Computed values

Cu2HgS2 in C2, monoclinic by r2SCAN => volumetric mass density 6.60 g/cm3, cohesive energy E_c 3.03 eV per atom